MnAl6 (Cmcm, No. 63), elements: metals by LDA -> minimum swap energy ΔE_swap over pairs of unlike atoms 1.76 eV
K2Zn3O4 (C2/c, No. 15) by HSE06 -> minimum swap energy ΔE_swap over pairs of unlike atoms 2.23 eV
Fe2Co5 (C2/m) by r²SCAN -> minimum swap energy ΔE_swap over pairs of unlike atoms 0.08 eV
stannite-type Cu2FeGeSe4 by r²SCAN -> minimum swap energy ΔE_swap over pairs of unlike atoms 0.25 eV
MgGe(BO3)2 (R-3) by r2SCAN+U -> minimum swap energy ΔE_swap over pairs of unlike atoms 2.56 eV
ZrTe4 (P21/m), elements: metals by r²SCAN -> minimum swap energy ΔE_swap over pairs of unlike atoms 2.09 eV
Re3Co (P63/mmc, No. 194) by r²SCAN -> minimum swap energy ΔE_swap over pairs of unlike atoms 0.98 eV
LaIr3Ge2 (Imma, No. 74), elements: metals by r²SCAN -> minimum swap energy ΔE_swap over pairs of unlike atoms 2.97 eV
AgHg2GaS4 (I-42m, No. 121) by r²SCAN -> minimum swap energy ΔE_swap over pairs of unlike atoms 0.21 eV
MgRhSb (F-43m, No. 216) by r²SCAN -> minimum swap energy ΔE_swap over pairs of unlike atoms 0.99 eV
Sm3NiSi2 (Pnma, No. 62) by r²SCAN -> minimum swap energy ΔE_swap over pairs of unlike atoms 1.20 eV
La2GaTe (Cmcm, No. 63) by r2SCAN+rVV10 -> minimum swap energy ΔE_swap over pairs of unlike atoms 0.74 eV